Simulation summary

Calculations on KCr$_3$S$_5$ (space group C2/m) with r2SCAN (remark: the magnetic order is undecided) yield a total magnetic moment per atom of 0.7 μ_B/atom.
Calculations on Co2NaO6Os (space group Fdd2) with r2SCAN+U yield a total magnetic moment per atom of 0.1 μ_B/atom.
With r2SCAN+U, we obtain for Cs$_3$CoF$_6$ (space group C2/m) (remark: the magnetic order is undecided) a total magnetic moment per atom of 0.4 μ_B/atom.
Calculations on NaSnC$_6$ (space group P-3m1) with r2SCAN+rVV10 yield a total magnetic moment per atom of 0.0 μ_B/atom.
Calculations on NiMn$_{12}$Cl$_{24}$F$_2$ (space group P-3) with r2SCAN+U yield a total magnetic moment per atom of 1.5 μ_B/atom.
With PBE, we obtain for RbGd$_2$F$_7$ (space group Aem2) a total magnetic moment per atom of 1.4 μ_B/atom.
With r2SCAN+rVV10, we obtain for La4I9Br3 (space group P1) a total magnetic moment per atom of 0.0 μ_B/atom.
With r2SCAN, we obtain for Tl$_2$BaI$_4$ (space group Cmmm) a total magnetic moment per atom of 0.0 μ_B/atom.